Calculated properties

compound  space group  system  theory  remark  result
ordered Ga₀.₇₅Al₀.₂₅P₀.₂₅As₀.₇₅  P3m1, no. 156  -  r²SCAN+D4  -  calculated lowest direct bandgap 1.318 eV
ordered Cd₀.₂₅Zn₀.₇₅S₀.₇₅Te₀.₂₅  P3m1, no. 156  -0.75% [11̄00] uniaxial strain  DFT (PBEsol)  -  average volume per atom 23 Å^3/atom
V₂SbS  R3m, no. 160  -  OFR2  -  electronic DOS in a window of about ±0.2 eV centered on the Fermi energy 1.161 states/eV per atom; ⟨vF⟩ 2.369 10⁵ m/s
ordered Sn₀.₂₅Si₀.₇₅  Pmma, no. 51  -3% [001] uniaxial strain  DFT (PBEsol)  -  average volume per atom 23 Å^3/atom
Se₄O₉  R3̄, no. 148  -  HSE06+D3(BJ)  -  calculated energy band gap 2.8 eV
Ga₂NP  R3m, no. 160  biaxially strained by +3% in the (0001) plane  BEEF-vdW  without LO-TO splitting  highest optical phonon frequency at Γ 588 cm^-1
ZnCuCl₃  Cmc2₁, no. 36  -  rVV10  -  mh* (harmonic average over directions) 4.045 m0
LaPtAsO6  P312  -  MACE-MPA-0 (machine-learned potential)  -  average volume per atom 13 Å^3/atom